According to r²SCAN+rVV10, the etch step *MoO2Cl + *Cl → MoO2Cl2(g) (the Mo is an adatom, and takes Cl from the terrace) on Mo(110) with a terrace Cl density of 0.9 per nm² (periodic surface cell, 1.12 nm² in area) has a Mo-Cl separation at the saddle point (bond formed in the reaction) of 2.81 Å, a Mo–Cl separation at the saddle point (shortest of 3 bonds broken in the reaction) of 2.59 Å, a Mo–Cl separation at the saddle point (longest of 3 bonds broken in the reaction) of 4.23 Å and a lower limit of the imaginary vibrational frequency at the transition state of 69 1/cm.